Crystal	Symmetry	System	Method	Remark	Result
surface reaction RuO(OH)(ads) + H(ads) → RuO(ads) + H2O(ads) on Al/Ru-terminated RuAl(110)	-	-	harmonic transition-state theory on RPBE//rev-vdW-DF2	the saddle is only one stage's, and another may be higher; DFT didn't follow the whole path	log10 of the forward rate constant in s⁻¹ at 200 °C, per site at unit coverages -3.3; log10 of the forward rate constant in s⁻¹ at 300 °C, per site at unit coverages -0.3; log10 of the forward rate constant in s⁻¹ at 400 °C, per site at unit coverages 1.9; log10 of the reverse rate constant in s⁻¹ at 300 °C, per site at unit coverages 3.7
hexagonal La2O3	P-3m1, trigonal	substitutional Mn impurity at the La site (MnLa), -1 charge state, S = 5/2, near-C3v symmetry	DFT-HSE06	-	total spin population on the La atoms 0.03 electrons; total spin population on the Mn atoms 4.66 electrons; total spin population on the O atoms 0.31 electrons
perovskite SrHfO3 with 1 Bi for Sr and 1 K for Sr in 8 formula units	-	lowest arrangement found, stress-free, space group Pm, pseudocubic axes a ≤ b ≤ c	PBEsol on r2SCAN+rVV10 geometries	not checked against measurements	mean Z*aa(K) 1.20 e; average Z*bb(K) 1.26 e; mean Z*cc(K) 1.17 e; mean Z*aa(Hf) 5.79 e; average Z*bb(Hf) 5.61 e; mean Z*cc(Hf) 5.69 e
AlH2I* → AlH2* + I* on the Al-terminated Ni2Al3(10-11) surface	-	-	harmonic transition-state theory on rev-vdW-DF2	this method missed its lab check on barriers	log10 kf(200 °C) in s⁻¹ 10.5; log10 kf(300 °C) in s⁻¹ 10.9; log10 kf(400 °C) in s⁻¹ 11.2; log10 of the reverse rate constant in s⁻¹ at 300 °C, per site at unit coverages 9.2; log10 of the reaction probability per gas-surface collision at 300 °C 0.0
single Ir atom adsorbed at an A-type, square-microfaceted step of Ag(111)	-	-	transition-state theory on RPBE with r2SCAN+rVV10's prefactor	the same calculation in r2SCAN+rVV10 missed its lab check on barriers; the adatom is metastable, as it's lower once it enters or rearranges the surface	k_edge per path for hopping along the step foot (T = 25 °C) 110 s⁻¹; k_edge per path for hopping along the step foot (T = 100 °C) 14000 s⁻¹; k_edge per path for hopping along the step foot (T = 250 °C) 3.4e+06 s⁻¹; k_edge per path for hopping along the step foot (T = 400 °C) 7.1e+07 s⁻¹
transition state of the gas-phase protolysis Cu(dmap)2 + HN(CH3)2 → Cu(N(CH3)2)(dmap) + Hdmap	-	doublet path; Hdmap: 1-dimethylamino-2-propanol, dmap: 1-dimethylamino-2-propoxide	ωB97X-D3(BJ)	-	d(H–O) of the forming bond 1.16 Å; Mayer bond order of the incipient H···O bond 0.55
amorphous indium gallium zinc oxide with an atomic ratio of In:Ga:Zn = 2:3:1	-	Zn atom (neighbours O at 1.85, 1.93 and 2.28 Å; H at 1.64 Å; nearest metal Zn at 2.63 Å; 1.64 Å from the defect) at an O vacancy holding one H (charge -1; as H on metal; the missing O was bonded to 1 In, 1 Ga and 2 Zn; nearest metals Zn at 1.8 Å, Zn at 1.9 Å, Ga at 2.1 Å, In at 2.4 Å and In at 3.4 Å)	HSE06 on r2SCAN geometries	such values missed their lab check; a learned potential made the glass; metals trap two of the electrons, and in HSE06 such forms are almost never as stable as charge +1	C_Q(⁶⁷Zn) 38.0 MHz; EFG asymmetry parameter η 0.71
Au_ad on free-standing ML MoSi2N4	-	-	dielectric-dependent range-separated hybrid r2SCAN	such values missed their lab check	E(1+/0) - E_VBM 0.32 eV; E_CBM - E(1+/0) 2.53 eV; absolute (+1/0) transition level (vacuum level = 0) -5.71 eV; E(0/1−) - E_VBM 1.61 eV; E_CBM - E(0/1−) 1.24 eV; absolute (0/-1) transition level (vacuum level = 0) -4.42 eV
amorphous indium gallium zinc oxide with an atomic ratio of In:Ga:Zn = 2:1:1	-	O atom (of a hydroxyl; neighbours In at 2.08 Å (which has 6 O), In at 2.29 Å (6 O), In at 2.51 Å (7 O); H at 0.982 Å; 0.98 Å from the defect) at interstitial H (charge +1; as a hydroxyl; nearest metals Zn at 2.5 Å, In at 2.5 Å, Ga at 2.7 Å, In at 2.7 Å and In at 2.9 Å), 1 eV broadening applied, energy calibrant: measured ZnO peak	r2SCAN with a full core hole	such values missed their lab check; a learned potential made the glass; includes a lasting rearrangement of the glass	E_onset (O K-edge, σ = 0.25 Mb) 533.21 eV; O K-edge XAS intensity-weighted average energy (IWAE, 528–548 eV) 539.40 eV; O K-edge XANES peak energy (peak 1 of 2) 534.8 eV; hν at the 2nd of 2 O K-edge absorption maxima 537.8 eV
SiH3SiH2SiH2 adsorbed on Ni-terminated δ-Ni2Si(100) (axes b < a < c) precovered with 22.9 Ni per nm²	-	cell cross-section 1.05 nm^2	r2SCAN+rVV10//rev-vdW-DF2	the same calculation in rev-vdW-DF2 missed its lab check on clean surfaces; may include the slab's own magnetism; an adsorbate has partly split	E_ads − E_ads(clean surface), positive if weaker 1.31 eV
amorphous indium gallium zinc oxide with an atomic ratio of In:Ga:Zn = 1:1:2	-	O atom (bonded to 1 Ga and 3 Zn; 3.66 Å from the defect) at interstitial H (charge +1; as a hydroxyl; nearest metals Ga at 2.5 Å, In at 2.6 Å, In at 2.7 Å, Ga at 2.9 Å and Zn at 3.0 Å)	DFT-r2SCAN	not checked against measurements; a learned potential made the glass; without the cell's charged background, about 0.2 eV higher per unit of positive charge; with the core hole its sign may differ	O 1s XPS binding energy shift (initial-state approximation) referenced to the mean of all O sites in the defect-free film 0.15 eV; change in the atom's initial-state O 1s binding energy on introducing the defect 0.37 eV
ZnTe (F-43m) with Br on 1.56% of the Te sites (2.8×10²⁰ cm⁻³)	-	periodic array of neutral dopants, at the undoped r2SCAN+rVV10 lattice, no spin-orbit coupling	TASK on r2SCAN geometries	not checked against measurements; the sampled k-points may miss some valleys	εF − εc for the undoped host with a jellium background at matched electron concentration 0.389 eV